Computed values

## pristine monoclinic WO₃(001), etch step Cl2(g) → Cl (on 1 O) + Cl (on 1 W) (Cl2 breaking its Cl-Cl bond), 1.08 nm² supercell
r²SCAN+rVV10 results
Cl-Cl interatomic distance at the saddle point, a bond the reaction breaks: 2.64 Å
ν_imag of the transition state (lower bound): 175 cm^-1